{"compound": "Pd2Ca2Ge3", "space_group": "Cmcm", "method": "r2SCAN", "theoretical density [g/cc]": 6.18, "decomposition energy (negative if stable) [meV/atom]": 32, "cohesive energy E_c [eV/atom]": 4.16, "N(E_F) [per eV per atom]": 0.30}